Calculated properties

We ran r²SCAN on Hf4Bi3Te (P-6m2) and found that its formation energy from the elements is -0.26 eV atom⁻¹.
We ran r²SCAN on Sc3Se4 (C2/m) and found that its average surface energy γ_avg of the Wulff particle is 0.47 J/m^2, its percentage area of the main crystallographic form in the equilibrium habit is 60 %, its equilibrium crystal shape (ECS) flatness is 1.13, its elongation of the Wulff polyhedron is 1.05, its sphericity Ψ of the equilibrium particle shape is 0.84 and its nanoparticle formation energy (size 5 nm) is -1.869 eV atom⁻¹.
When jimboite (manganese orthoborate) is calculated with r2SCAN+U (remark: the magnetic order is undecided), the net magnetic moment μ is 0.00 μB/atom.
When the (0001) surface of TlSbTe2 (R-3m) is calculated with r²SCAN, the specific surface energy is 0.19 J/m^2.
We ran r2SCAN+U on TiVO4 (C2221) and found that its formation energy from the elements is -2.85 eV atom⁻¹.
When Zr5Al3N (P63/mcm) is calculated with PBEsol, the modulus of rigidity (G) is 75 GPa and the elastic modulus is 188 GPa.
We ran HSE06 on ZrSnTe4 (Cmc21) and found that its calculated band gap Eg is 0.53 eV.
We ran r²SCAN on Ca2TiO4 (P4122) and found that its formation energy from the elements is -3.33 eV atom⁻¹.
When BaNiSi2 (Pmmn) is calculated with r²SCAN, the average energy of a set of vacancies is 1.57 eV.
When AgBiO2 (P21/m) is calculated with HSE06, the calculated band gap Eg is 2.21 eV.
When a (0001) slab of InSiS3 (P-31m) is calculated with r²SCAN, the VBM depth below vacuum is 6.56 eV.
We ran r²SCAN on Li4La3Au4 (Immm) and found that its bulk modulus is 52 GPa.